FeV2O6 (space group C2/m) by r2SCAN+U => C46 -2.8 GPa
TaPuBa2O6 (space group C2/m) by r2SCAN+U => main component V_zz of the EFG tensor at Ba -4.65 ×10²¹ V/m², barium electric field gradient (EFG) asymmetry parameter 0.73, magnitude of C_Q(Ba) 26.5 MHz, highest ν_NQR(Ba) 14.4 MHz, main component V_zz of the EFG tensor at Ta 1.79 ×10²¹ V/m², tantalum electric field gradient (EFG) asymmetry parameter 0.46
wurtzite-derived Mg2SbN3 by r2SCAN => hole mass parallel to the c-axis 0.43 m_0, hole eff. mass (b direction) 4.2 m_0, effective mass of holes in the a direction 5.3 m_0
Zn2OSe (space group I-42d) by r2SCAN => B/G ratio 2.77, longitudinal wave speed c_L 5.05 km s⁻¹, transverse acoustic velocity 2.49 km s⁻¹, average acoustic velocity 2.80 km s⁻¹, Debye temperature θ_D 328 K, κ_min 0.86 W/(m K)
TiInCuSe3 (space group P2_1/m) by r2SCAN => ε″ (interband, 0.5 eV) 5.0, ε″ (interband, 0.75 eV) 6.2, ε″ (interband, 1 eV) 8.1, ε″ (interband, 1.25 eV) 7.6, ε″ (interband, 1.5 eV) 12, ε″ (interband, 2 eV) 14
BaGdCuO5B (space group P4bm) by r2SCAN+U => calculated minimum direct band gap 2.03 eV
Ti2SrBaN4 (space group P4mm) by r2SCAN => energy separation between the two highest valence bands 0.00 eV
Rb2BaHgF8 (space group P2/m) by HSE06 => calculated E_g 1.74 eV
CoLiPO4 (space group Pnma) by r2SCAN+U => formation energy -2.28 eV per atom
AlVF5 (space group Immm) by r2SCAN+U => modulus of rigidity 44.5 GPa, Young's modulus 118 GPa, Poisson's coefficient ν 0.32, mass per unit volume 3.44 g cm⁻³, bulk modulus (K) 109 GPa, universal anisotropy index A^U 8.9
C7H12N6 (space group P-1) by r2SCAN+rVV10 shifted to the HSE06 gap => long-wavelength refractive index 1.84, clamped-ion dielectric permittivity ε(∞) 3.39, index of refraction n for 589 nm light 1.91, long-wavelength Δn 0.493, birefringence at a wavelength of 589 nm 0.595, V_d 15
CrNaSeS (space group R3m) by r2SCAN => formation energy -1.18 eV per atom